Simulation summary

formula & space group & functional & shear modulus [GPa] & modulus of elasticity in tension [GPa] \\
\hline
Co1 Ge2 Th1 & Cmcm & r2SCAN & 62 & 160 \\